DFT results

GGA-PBEsol gives the solute Mg on the (110) surface of molybdenum (Im-3m, No. 229) ((5 4 -1) vicinal without reconstruction, Mg adatoms on 11.5 Å wide terraces separated by steps running along [1-11], Mg–Mg spacing 8.1 Å parallel to the steps) (remark: converged only to about 0.04 eV) a change in the work function from the clean surface's of -0.55 eV.
GGA-PBEsol predicts that the solute Mg on the (111) surface of copper (Fm-3m, No. 225) (Mg substituting for a surface-layer Cu atom at the foot of the close-packed B-type step (triangular microfacet) on unreconstructed vicinal (332), terrace width 11.7 Å, one Mg per 7.6 Å of step) (remark: converged only to about 0.04 eV) has a change in the work function from the clean surface's of 0.06 eV.